DFT results

r2SCAN+rVV10 predicts that CoCuCrS4 [P222] (remark: doubtful) has a mixing enthalpy with respect to P-42m Cu2CrS4 and P-42m Co2CrS4 of -18.25 meV per atom and a Poisson's ratio (Hill) of 0.268.